Q: What does ωB97X-D3(BJ) give for gaseous Nb(NtBu)F2⁺ (singlet, cation of: (tert-butylimido)difluoroniobium)?
A: The zero-point energy is 3.590 eV.

Task: estimate the scalar-relativistic r2SCAN result for a two-atom system of uncharged Kr and W in free space (lowest state found, a positive value means W is the positive end of the dipole).
Answer: dipole moment (2.4 Å apart) -3.12 D, dipole moment (2.6 Å apart) -2.49 D, dipole moment (2.8 Å apart) -1.90 D, dipole moment (3 Å apart) -1.40 D and dipole moment (3.25 Å apart) -0.91 D

Q: What does r2SCAN give for oxygen vacancy in amorphous indium–gallium–zinc oxide (In:Ga:Zn atomic ratio 10:1:1) (Fermi energy at EC, chemical potential set by ½O₂) (remark: a learned potential made the glass; not checked against measurements; some of its traps are shallow in r2SCAN, and may ionise in a larger cell)?
A: The standard deviation over sites of the formation energy (charge 0) is 0.43 eV.

Q: What does B2GP-PLYP-D3(BJ)//ωB97X-D3(BJ) give for the gas-phase dissociative ionization e⁻ + SiHMe → SiH⁺ + CH3 + 2 e⁻ (remark: not checked against measurements)?
A: The thermochemical threshold energy at 0 K is 10.90 eV.

Task: estimate the HSE06 on r2SCAN+rVV10 geometries result for layered hexagonal AlN doped with 4.17 cat% Lu, held flat (stress-free, Al₄₆Lu₂N₄₈ SQS supercell, one configuration) (remark: not checked against measurements).
Answer: highest filled level relative to the wurtzite phase's (aligned at the anions) 1.25 eV and lowest empty level relative to the wurtzite phase's (aligned at the anions) 0.28 eV

Task: estimate the PBEsol result for Pca2₁ Hf₀.₅Zr₀.₅O₂ (zero pressure, single Hf₁₆Zr₁₆O₆₄ SQS realization, uniform (no nucleation or domain walls) switching via Pbcm with through-plane O displacement past the cations) (remark: not checked against measurements).
Answer: switching barrier 152.4 meV per formula unit and spontaneous polarization (half the charge switched along c) 67.0 μC/cm²

Task: estimate the PBEsol result for a random distribution of niobium vacancies in Al₃Nb (space group I4/mmm, tetragonal) (tetragonal D022, Nb-site defect fraction 25%, equivalent to 6.2 in every 100 lattice sites).
Answer: root-mean-square displacement of the atoms from their lattice sites 0.08 Å and largest principal strain against the perfect crystal at equal volume (in any cell, uncertain by up to 2 points) 0.1 %

Q: What does rev-vdW-DF2 give for the band of the Ge-Cl stretch of Cl bonded to Ge (one mode per cell) at the reacting site before the step H* + Cl* → HCl(g) (at the two atoms of one dimer (Si-H and Ge-Cl)) on (001)-oriented silicon (2×1 surface, bare apart from the active site) (slab model with a cell area of 2.4 nm²) (remark: not checked against measurements)?
A: The infrared intensity (per cell, field normal to the surface) is 15 km/mol.

Q: What does HSE06 on r2SCAN+rVV10 geometries give for a (111) superlattice composed of the perovskites SrTiO₃ and LaAlO₃ (3 cation planes alternating with 1, P1 cell under zero external stress) (remark: not checked against measurements)?
A: The calculated band gap is 3.97 eV.

Q: What does r2SCAN+rVV10 give for a C atom (bonded to 3 H and C; C-C 1.51 Å) of intact adsorbed AlMe2(OiPr) on a-SiO₂ (4.1 Si-CH₃/nm²) (adsorbed at an areal density of 0.69/nm²) (remark: one small patch, and a learned potential made the glass)?
A: The shortest bond length C-H is 1.09 Å, the longest bond length C-H is 1.10 Å and the height above the adsorbate-free surface's top heavy atom is -0.6 Å.

Q: What does r2SCAN+rVV10 give for HNMe2 adsorbed on θ-TaN(0001), with a full layer of NH in the places of the next N (molecularly adsorbed at 1.12 per nm²) (remark: an idealized termination)?
A: The net Bader charge on the adsorbate is -0.02 e and the work function change on adsorption is 0.28 eV.

Q: What does r2SCAN+rVV10 give for (1-ethyl-1,4-cyclohexadiene)(ethylbenzene)ruthenium adsorbed on non-crystalline Ta₂O₅ with 4.7 surface OH groups per square nanometer (1.27 nm² periodic slab model) (remark: one patch of a glass that a learned potential made; the slab has a lower form)?
A: The change in the cell's dipole moment on adsorption (positive if its positive end points outward) is 0.03 e Å, the zero-point correction to the adsorption energy is 0.04 eV and the harmonic entropy of adsorption (250 °C, 1 bar) is -203 J/(mol K).